Formula	Case	Theory	Calculated electronic band gap [eV]
ordered SnSe$_{0.5}$S$_{1.5}$	sheet	PBE0@PBE	2.7